Simulation summary

r2SCAN+rVV10 gives the reaction MoCl5 → MoCl4* + Cl* at a full inhibitor layer of bis(dimethylamino)dimethylsilane (bound by SiMe2(NMe2)2 + H* → SiC4H12N* + C2H7N; 1.8 per nm²), less one molecule per cell, on non-crystalline Al₂O₃ with 7.2 surface OH groups per square nanometer (1.11 nm² surface unit cell) (remark: one patch of a glass that a learned potential made; the slab has a lower form) a Mo–O distance between the reacting atoms in the transition state of 1.99 Å, a Cl–Al distance between the reacting atoms in the transition state of 2.71 Å, a Mo–Cl distance between the reacting atoms in the transition state of 2.48 Å and an O–Al distance between the reacting atoms in the transition state of 1.81 Å.
r2SCAN+rVV10 predicts that the reaction MoCl5 → MoCl4* + Cl* at a full inhibitor layer of (dimethylamino)trimethylsilane (bound by SiMe3(NMe2) → SiC3H9* + C2H6N*; 0.7 per nm²) on dried amorphous SiO2, with strained, exposed Si and 1.4 free OH per nm² (1.45 nm² cell) (remark: one patch of a glass that a learned potential made; the slab has a lower form) has a Mo–O distance between the reacting atoms in the transition state of 2.06 Å, a Cl–Si distance between the reacting atoms in the transition state of 2.39 Å, a Mo–Cl distance between the reacting atoms in the transition state of 2.49 Å and an O–Si distance between the reacting atoms in the transition state of 2.11 Å.
r2SCAN+rVV10 predicts that the reaction [C2H3O2]* + Mo(MeCp)(CO)2(NO) → [C2H3O2]Mo(MeCp)(CO)(NO)* + CO (Mo(MeCp)(CO)2(NO) = dicarbonyl(methylcyclopentadienyl)(nitrosyl)molybdenum) at a full inhibitor layer of acetic acid (bound by AcOH + NH2* → C2H3O2* + NH3; 4.3 per nm²) on a-Si₃N₄ surface bearing 4.3 NH₂ groups and 4.3 NH groups per nm² (1.16 nm² surface unit cell) (remark: an unconfirmed saddle; one patch of a glass that a learned potential made; the slab has a lower form) has a Mo–O distance between the reacting atoms in the transition state of 2.45 Å and a Mo–C distance between the reacting atoms in the transition state of 2.53 Å.